Simulation summary

formula & symmetry & system & functional & remark & result \\
\hline
Y$_2$MnPt$_3$Si$_4$ & P$\bar{4}$m2 & neutral Si-on-Pt antisite (4-fold site), 30-site supercell & WC & - & DOS within ~0.4 eV of E$_F$ 0.453 states/eV per atom; spin polarization near the Fermi level -13.94 %; total magnetic moment per cell 8.941 μB; highest spin moment of any atom 2.824 μB \\
Ag8Cu & P-31m & - & HSE06 & doubtful & DOS within ~0.4 eV of E$_F$ 0.266 states/eV per atom \\
CoNi$_2$CuAl$_4$ & P4mm & neutral Ni monovacancy (site 2 of 2), 32-site supercell & r2SCAN & - & DOS within ~0.4 eV of E$_F$ 0.309 states/eV per atom; spin polarization near the Fermi level 6.08 %; total magnetic moment per cell 2.738 μB; highest spin moment of any atom 0.846 μB \\
HfTiMoNi & P4mm & - & HSE06 & - & DOS within ~0.4 eV of E$_F$ 0.617 states/eV per atom \\
Ag$_5$In$_3$ & P3m1 & substitutional Pt impurity at the Ag site (site 3 of 5), on 1 of 20 sublattice sites & r2SCAN & - & DOS within ~0.4 eV of E$_F$ 0.326 states/eV per atom \\
Ti$_3$Cu$_6$Al & Amm2 & - & LDA & - & DOS within ~0.4 eV of E$_F$ 0.696 states/eV per atom; spin polarization near the Fermi level 0.82 %; highest spin moment of any atom 0.198 μB \\
Ca$_2$Pt$_4$ZnSn$_3$ & P$\bar{4}$m2 & neutral Sn monovacancy (4-fold site), 30-site supercell & r2SCAN & - & DOS within ~0.4 eV of E$_F$ 0.468 states/eV per atom \\
TiMoSe4 & - & As substituting for Se (next to 1 Mo and 2 Ti) in a sheet, 12.5% As & LDA & - & DOS within ~0.4 eV of E$_F$ 0.742 states/eV per atom \\
MoPd5CuAg & Fmm2 & - & vdW-DF3-opt1 & - & DOS within ~0.4 eV of E$_F$ 0.774 states/eV per atom \\
Zr6BI12 & R-3 & neutral Zr vacancy, 38-atom cell & HSE06 & - & DOS within ~0.4 eV of E$_F$ 0.080 states/eV per atom \\
HfZr$_2$Rh$_2$NiAl$_3$ & Cm & - & r2SCAN & - & DOS within ~0.4 eV of E$_F$ 0.518 states/eV per atom \\
Ti$_2$Ag$_3$ & I4/mmm & - & r²SCAN+D3(BJ)-ATM & - & DOS within ~0.4 eV of E$_F$ 0.656 states/eV per atom; spin polarization near the Fermi level 9.79 %; highest spin moment of any atom 0.902 μB \\
Nb$_3$V$_4$Sn$_2$ & P$\bar{3}$m1 & neutral vanadium monovacancy (next to 1 V), 36-site supercell & r2SCAN & doubtful: the cells may be in different spin or electronic states, so their differences needn't come from the stated change & DOS within ~0.4 eV of E$_F$ 0.633 states/eV per atom; spin polarization near the Fermi level -3.45 %; total magnetic moment per cell 3.505 μB; highest spin moment of any atom 2.107 μB \\
CaAg$_5$ & F$\bar{4}$3m & neutral Ag monovacancy (16-fold site), 24-site supercell & r2SCAN & doubtful: a label or description may not fit the structure that was computed & DOS within ~0.4 eV of E$_F$ 0.353 states/eV per atom \\
hexagonal CuS & - & substitutional P impurity at the S site (4-fold site), P doping level: 16.7% & HSE06 & - & DOS within ~0.4 eV of E$_F$ 0.240 states/eV per atom \\
LaScP & I4/mmm & substitutional Zr impurity at the Sc site, Zr doping level: 10% & r²SCAN+SOC & - & DOS within ~0.4 eV of E$_F$ 1.099 states/eV per atom \\